DFT results

With r²SCAN, we obtain for an O vacancy near the HfO2/In-terminated InP(001) interface (0.3 Å into the amorphous HfO2 from interface 1, the upper cation-terminated (001) face of InP against HfO2, at a site bonded to 1 Hf + 2 In) (remark: one site in one model; shallow levels aren't counted; includes a wider rearrangement of the stack; a lower structure may be missing) a stable charge state across the InP band gap of 2 e.